When Mn substituting for Ni in LaNi2Al5 [Immm] (1 in 8) is calculated with r2SCAN+rVV10 (remark: doubtful: it includes the strain energy of another functional's geometry), the substitution energy is 1.62 eV. We ran BEEF-vdW on Ta incorporated on the Y sublattice (next to 2 Cu, 3 S and 1 Se) in monoclinic Y4CuSeS2 [P2/m, #10] (substitution level 1/16) (remark: doubtful: it includes the strain energy of another functional's geometry) and found that its substitution energy is 3.08 eV. We ran SevenNet-0 (machine-learned potential) on Te incorporated on the As sublattice (site 7 of 7) in triclinic In5Ga2As7 [P1, #1] (substitution level 1/14) and found that its substitution energy is 0.07 eV. When Au incorporated on the Fe sublattice in cubic Ba2FeWO6 [Fm-3m, #225] (substitution level 1/4) is calculated with r2SCAN (remark: doubtful: the run may have ended in a false, metastable or unconverged electronic or spin state), the substitution energy is 4.59 eV. We ran PBEsol on In substituting for Ga in TiCoPdGa [F-43m] (1 in 8) (remark: doubtful) and found that its substitution energy is 0.60 eV. When Co substituting for Pt in RuPt2Al4 [R-3m] (1 in 8) is calculated with PET-OMat-S (machine-learned potential), the substitution energy is 1.60 eV. When Pd substituting for W in D019 WIr3 [P63/mmc] (1 in 6) is calculated with HSE06 (remark: doubtful: it includes the strain energy of another functional's geometry), the substitution energy is 2.15 eV. When Se substituting for Te in In3SbTe2 [P-3m1] (1 in 8) is calculated with LDA (remark: doubtful: it includes the strain energy of another functional's geometry), the substitution energy is -0.16 eV.